With r²SCAN shifted to the HSE06 gap, we obtain for trigonal SrAgIO6 (space group P312) a calculated absorption onset relative to the band gap of 0.31 eV, a lowest photon energy with direct absorption coefficient α_dir ≥ 10 μm⁻¹ of 2.48 eV, an absorption coefficient at 589 nm from direct transitions of 0.77 per μm and an ideal solar cell efficiency η (thickness L = 0.5 μm, direct absorption) of 18.2 %.